According to r2SCAN, an O atom (bonded to 1 In, 1 Ga and 1 Zn; 2.92 Å from the defect) at an O vacancy (charge 0; the missing O was bonded to 1 In and 3 Zn; nearest metals In at 1.5 Å, Zn at 2.0 Å, Zn at 2.1 Å, Zn at 2.2 Å and Ga at 3.9 Å) in a-InGaZnO$_{4}$ (remark: not checked against measurements; a learned potential made the glass; with the core hole its sign may differ) has an initial-state ΔBE(O 1s) vs. the O mean in the defect-free film of -0.16 eV and an O 1s BE shift (initial state only, same atom, defective minus pristine) of 0.19 eV.
According to PBEsol, the band of the symmetric Si-Cl stretch of Cl bonded to Si (mixed with the symmetric Ge-Si stretch of Si bonded to two Cl and two Ge; one mode per cell) at the reacting site after the step SiCl2(g) → SiCl2* (at the two atoms of one dimer (bare Ge and bare Ge)) on otherwise H-passivated Si(001)-(2×1) surface (cell area 2.4 nm²) (remark: not checked against measurements; the product may have lower forms) has an I$_{IR}$ per cell (E ⊥ surface) of 82 km/mol.